DFT results

HSE06 run on NbFe4Pt5 in No. 123 finished: density of states within about 0.2 eV of the Fermi level = 0.464 states/eV per atom, spin polarisation near the Fermi level = -40.31 %, largest spin moment on one atom = 3.517 μB
HSEsol run on ZnSe(11-20) surface in No. 160, 4.0 Å slab finished: calculated smallest direct gap = 3.606 eV [observed: bulk ZnSe (zincblende, F-43m): band gap = 2.7 eV (298 K)]
MACE-MPA-0 (machine-learned potential) run on ordered Nb2Te2.5S0.5 in No. 8 finished: shear modulus (Hill average) = 25.52 GPa, Young's modulus (Hill average) = 64.08 GPa, highest zone-centre vibration of the computed cell = 315.5 cm⁻¹, Poisson's ratio (Hill average) = 0.256, longitudinal speed of sound in a polycrystal = 3.368 km/s, transverse speed of sound in a polycrystal = 1.930 km/s
mBEEF run on Cu2SiS3(1 0 0) surface in No. 36, 5.4 Å slab finished: calculated band gap = 1.90 eV [observed: bulk Cu2SiS3 (phase not stated): band gap = 2.56 eV]
LDA run on hexagonal Ti3Sn, Mg incorporated on the Sn sublattice (MgSn), 1 out of 6 finished: substitution energy = 1.93 eV
OFR2 run on Ta3MnIr4 in No. 65 finished: net moment = 0.20 μB per atom
r²SCAN run on Pd7GaAs2Te2 in No. 139 finished: lattice constant a = 3.927 Å, lattice constant c = 29.22 Å
SG4 run on YPt2Pd3 in No. 12, Ir incorporated on the Pt sublattice (IrPt) (next to 6 Pd and 6 Pt), 1 out of 12 (remark: doubtful: it includes the strain energy of another functional's geometry) finished: substitution energy = 0.39 eV